{"compound": "amorphous InGaZnO4 with a low mass density of 4.75 g cm⁻³", "system": "mean spectrum of 8 random O atoms, defect-free, melt-quenched sample 8, broadened by 1 eV, energy scale aligned to the experimental peak of ZnO", "method": "r2SCAN with half a core hole", "remark": "such values missed their lab check; a learned potential made the glass", "X-ray absorption onset E_onset at the O K edge (0.25 Mb criterion) [eV]": 531.52, "intensity-weighted mean energy of the O K-edge absorption (528–548 eV) [eV]": 538.79, "photon energy at the only peak of the oxygen K-edge X-ray absorption spectrum [eV]": 538.1}